First-principles data

formula, space group, system, method, remark, Voronoi atomic spin population ρ [electrons]
HfO2, Pca21, "Sc on Hf's site next to Ta on Hf's site, charge -1, spin 1/2, about C1 symmetry, nucleus: Hf with 7 O at 2.01 to 2.25 Å, 3.9 Å from the atom with the most spin", PBEsol on HSE06 geometries, the electron may be partly the host's own, 0.008